Simulation summary

## KGdCuO3 [C2/m], element: Cu
PBEsol+U+V (U and V by linear response) results
largest atomic magnetic moment from PBEsol+U+V: 6.78 μ_B

## Ruddlesden-Popper Sr3Fe2O6 [I4/mmm], element: Fe
PBEsol+U+V (U and V by linear response) results
largest atomic magnetic moment from PBEsol+U+V: 3.64 μ_B